Calculated properties

We ran r2SCAN meta-GGA on F6 Ho1 K1 Rb2 (P2$_1$/c) and found that its highest phonon frequency is 480 cm-1, its mean phonon frequency is 179 cm-1, its Debye temperature of the mean phonon frequency is 343 K, its widest phonon gap is 128 cm-1, its zero point energy is 33.3 meV/atom and its isochoric specific heat at 298 K is 0.469 J/(g K). When Na2LiY3Se6 (C2/m) is calculated with r2SCAN+rVV10, the highest phonon frequency is 255 cm-1, the highest longitudinal phonon frequency at gamma is 255 cm-1, the mean phonon frequency is 142 cm-1, the Debye temperature of the mean phonon frequency is 273 K, the widest phonon gap is 0 cm-1 and the zero point energy is 26.5 meV/atom. We ran r2SCAN meta-GGA on Al1 In1 O6 Te1 (P$\bar{3}$1c) and found that its highest phonon frequency is 786 cm-1, its highest longitudinal phonon frequency at gamma is 786 cm-1, its mean phonon frequency is 429 cm-1, its Debye temperature of the mean phonon frequency is 823 K, its widest phonon gap is 21 cm-1 and its zero point energy is 79.7 meV/atom. We ran r2SCAN+rVV10 on Ge2 S5 (P$\bar{1}$) and found that its highest phonon frequency is 499 cm-1, its mean phonon frequency is 239 cm-1, its Debye temperature of the mean phonon frequency is 458 K, its widest phonon gap is 105 cm-1, its zero point energy is 44.4 meV/atom and its isochoric specific heat at 298 K is 0.499 J/(g K). We ran r2SCAN meta-GGA on Bi1 Gd3 O7 (Cmcm) and found that its highest phonon frequency is 696 cm-1, its mean phonon frequency is 298 cm-1, its Debye temperature of the mean phonon frequency is 571 K, its widest phonon gap is 0 cm-1, its zero point energy is 55.3 meV/atom and its isochoric specific heat at 298 K is 0.284 J/(g K). When L10 MnIr is calculated with r2SCAN meta-GGA, the highest phonon frequency is 289 cm-1, the mean phonon frequency is 179 cm-1, the Debye temperature of the mean phonon frequency is 344 K, the widest phonon gap is 0 cm-1, the zero point energy is 33.4 meV/atom and the isochoric specific heat at 298 K is 0.189 J/(g K). We ran r2SCAN+rVV10 on vacancy-ordered double perovskite cesium titanium(IV) chloride and found that its highest phonon frequency is 377 cm-1, its highest longitudinal phonon frequency at gamma is 376 cm-1, its mean phonon frequency is 151 cm-1, its Debye temperature of the mean phonon frequency is 290 K, its widest phonon gap is 57 cm-1 and its zero point energy is 28.1 meV/atom. When Ca2Nb2O7 (P21) is calculated with r2SCAN meta-GGA, the highest phonon frequency is 893 cm-1, the highest longitudinal phonon frequency at gamma is 889 cm-1, the mean phonon frequency is 353 cm-1, the Debye temperature of the mean phonon frequency is 677 K, the widest phonon gap is 12 cm-1 and the zero point energy is 65.7 meV/atom. We ran r2SCAN meta-GGA on Al1 F1 O4 S1 (C2/c) and found that its highest phonon frequency is 1305 cm-1, its highest longitudinal phonon frequency at gamma is 1305 cm-1, its mean phonon frequency is 534 cm-1, its Debye temperature of the mean phonon frequency is 1025 K, its widest phonon gap is 356 cm-1 and its zero point energy is 99.4 meV/atom. We ran r2SCAN+U on O9 Sr1 V4 (P4/n) and found that its highest phonon frequency is 1072 cm-1, its highest longitudinal phonon frequency at gamma is 1072 cm-1, its mean phonon frequency is 399 cm-1, its Debye temperature of the mean phonon frequency is 765 K, its widest phonon gap is 272 cm-1 and its zero point energy is 74.1 meV/atom. When Be1 Cd3 O4 (Pmn2$_1$) is calculated with r2SCAN meta-GGA, the highest phonon frequency is 763 cm-1, the highest longitudinal phonon frequency at gamma is 763 cm-1, the mean phonon frequency is 335 cm-1, the Debye temperature of the mean phonon frequency is 642 K, the widest phonon gap is 117 cm-1 and the zero point energy is 62.2 meV/atom. When Ag1 Bi1 In4 S8 (R3m) is calculated with r2SCAN meta-GGA, the highest phonon frequency is 342 cm-1, the mean phonon frequency is 175 cm-1, the Debye temperature of the mean phonon frequency is 336 K, the widest phonon gap is 0 cm-1, the zero point energy is 32.6 meV/atom and the isochoric specific heat at 298 K is 0.314 J/(g K). When Bi2PdO4 (P4/ncc) is calculated with r2SCAN meta-GGA (remark: may be too low, without LO-TO splitting), the highest phonon frequency is 604 cm-1. When TiO (P-62m) is calculated with r2SCAN+U (remark: may be too low, without LO-TO splitting), the highest phonon frequency is 599 cm-1. When Cs1 Cu1 La2 Se4 (Cmcm) is calculated with r2SCAN+rVV10, the highest phonon frequency is 219 cm-1, the highest longitudinal phonon frequency at gamma is 219 cm-1, the mean phonon frequency is 114 cm-1, the Debye temperature of the mean phonon frequency is 219 K, the widest phonon gap is 0 cm-1 and the zero point energy is 21.2 meV/atom. Experiment gives AlPO4 (P3121) a Debye temperature of 492.5 K (α-quartz type, 298 K, from elastic constants, ultrasonic pulse). When berlinite (AlPO4) (P3121) is calculated with r2SCAN meta-GGA, the highest phonon frequency is 1245 cm-1, the highest longitudinal phonon frequency at gamma is 1245 cm-1, the mean phonon frequency is 551 cm-1, the Debye temperature of the mean phonon frequency is 1057 K, the widest phonon gap is 317 cm-1 and the zero point energy is 102.5 meV/atom. When FeAl$_3$ (iron trialuminide) (P4$_2$/mnm) is calculated with r2SCAN meta-GGA (remark: may be too low, without LO-TO splitting), the highest phonon frequency is 475 cm-1. When Mn1 O6 Pt1 Sr1 (P312) is calculated with r2SCAN meta-GGA (remark: may be too low, without LO-TO splitting), the highest phonon frequency is 673 cm-1. When Cu2 Mg11 O13 (C2/m) is calculated with r2SCAN meta-GGA, the highest phonon frequency is 701 cm-1, the mean phonon frequency is 381 cm-1, the Debye temperature of the mean phonon frequency is 731 K, the widest phonon gap is 0 cm-1, the zero point energy is 70.8 meV/atom and the isochoric specific heat at 298 K is 0.809 J/(g K). We ran r2SCAN+rVV10 on Bi8 Se9 (R$\bar{3}$m) (remark: may be too low, without LO-TO splitting) and found that its highest phonon frequency is 178 cm-1. When MgCdTe2 (R3m) is calculated with r2SCAN+rVV10, the highest phonon frequency is 279 cm-1, the highest longitudinal phonon frequency at gamma is 279 cm-1, the mean phonon frequency is 131 cm-1, the Debye temperature of the mean phonon frequency is 251 K, the widest phonon gap is 78 cm-1 and the zero point energy is 24.3 meV/atom. We ran r2SCAN meta-GGA on Ag1 O4 Ru1 (I4$_1$/a) (remark: may be too low, without LO-TO splitting) and found that its highest phonon frequency is 851 cm-1. When EuB3O6 (C2/c) is calculated with r2SCAN meta-GGA (remark: has imaginary modes; may be too low, without LO-TO splitting), the highest phonon frequency is 1467 cm-1. When Ag$_2$GeF$_6$ (silver hexafluorogermanate) (P2$_1$/c) is calculated with r2SCAN meta-GGA, the highest phonon frequency is 628 cm-1, the highest longitudinal phonon frequency at gamma is 628 cm-1, the mean phonon frequency is 259 cm-1, the Debye temperature of the mean phonon frequency is 497 K, the widest phonon gap is 85 cm-1 and the zero point energy is 48.2 meV/atom.